Calculated properties

* low-cristobalite SiO2(101) (single-silanol coverage: 4.9 nm⁻²), band of the Si-O stretch of OH bonded to Si (mixed with the motion of the slab's own bonds; bend of OH bonded to Si; 7 modes per cell) at the reacting site after the step O-H* + RuCpEt(CO)2 → O-Ru(C5H5)(CO)2* + C2H6, 1.6 nm² surface cell: rev-vdW-DF2 (remark: such values missed their lab check in r2SCAN+rVV10; the product may have lower forms) intensity-weighted average harmonic wavenumber 902 1/cm